Simulation summary

| formula | space group | theory | calculated minimum vertical band gap [eV] |
|---|---|---|---|
| strontium calcium gallium arsenide SrCa2Ga2As4 | C2/m, #12 | HISS | 1.038 |
| intermetallic CsNaAuBi | Ama2, #40 | evGW0@PBEsol | 0.997 |